Simulation summary

crystal	system	functional	remark	result
pair of neutral Cr and Rb atoms in vacuum	lowest potential curve found, separated-atom asymptote set to zero	scalar-relativistic PBE0	not checked against measurements	pair potential V(r) at r = 1.2 Å 53.40 eV; pair potential V(r) at r = 1.3 Å 35.89 eV; pair potential V(r) at r = 1.4 Å 24.45 eV; pair potential V(r) at r = 1.5 Å 16.83 eV; pair potential V(r) at r = 1.6 Å 11.50 eV; pair potential V(r) at r = 1.8 Å 5.547 eV
indium zinc oxide (amorphous, 1 In per 1 Zn)	O atom (neighbours Zn at 1.98 Å (which has 4 O), Zn at 2.00 Å (4 O), Zn at 2.06 Å (4 O), In at 2.17 Å (5 O); 2.73 Å from the defect) at an O vacancy (charge 0; the missing O was bonded to 3 In; nearest metals In at 1.8 Å, In at 1.9 Å, In at 2.7 Å, Zn at 3.0 Å and Zn at 3.3 Å)	r²SCAN with half a core hole	such values missed their lab check; a learned potential made the glass	chemical shift of the O K absorption edge onset vs. the same atom with the defect absent -0.24 eV; O K-edge absorption centroid shift relative to the same atom without the defect -0.15 eV
Ni(111) under 1.5% of biaxial compression	-	r²SCAN+rVV10	-	work function 5.04 eV
the reaction cyclo[C(CH2CH3)CH(O)CHCHCHCH]* → PhEt* + O* on Ru(10-11)	PhEt: ethylbenzene	r²SCAN+rVV10//rev-vdW-DF2	not checked against measurements	surface reaction energy ΔE, each adsorbate in its own cell -1.32 eV
Si(110) surface with each topmost Si atom bonded to one H atom	etch step (*Si)(*SiH)2SiH + HF(g) + NH3(g) → (*Si)(*SiH)2SiF + H2(g) + NH3(g) (HF replacing H, with NH3 as the proton's relay), cell area 1.25 nm²	transition-state theory on RPBE//r²SCAN+rVV10	r2SCAN+rVV10 missed its lab check on barriers	log10(k/s⁻¹) for barrier crossing from the adsorbed state at 25 °C -7.8; log10(k/s⁻¹) for barrier crossing from the adsorbed state at 250 °C 0.1; log10(k/s⁻¹) for barrier crossing from the adsorbed state at 600 °C 4.3
reactant complex of the gas-phase ligand exchange Ni(acac)2 + BH3 → NiH(acac) + BH2OC(CH3)(CHC(CH3)(O))	triplet; acac: acetylacetonate	r²SCAN-D4//ωB97X-D3(BJ)	not checked against measurements; a ground state's spin is unsure	H − H(separated reactants) at 298 K -99.4 kJ mol⁻¹
InGaZnO₄ in the amorphous phase	24 Ga atoms, defect-free quenched configuration #5	r2SCAN	not checked against measurements; a learned potential made the glass	average initial-state Ga 1s binding energy shift of the 18 atoms coordinated by 4 O, relative to the average over all Ga atoms -0.01 eV; average initial-state Ga 1s binding energy shift of the 5 atoms coordinated by 5 O, relative to the average over all Ga atoms 0.11 eV
aluminum antimonide	Hf-on-Al substitution	HSE06	spin-orbit coupling matters here, and is left out; less sure for a partly filled d or f shell; this method missed its lab check	(+1/0) defect level above the top of the valence band 1.06 eV; donor ionization energy (+1/0) 0.69 eV; acceptor ionization energy (0/-1) 1.60 eV; (0/-1) defect level below the bottom of the conduction band 0.16 eV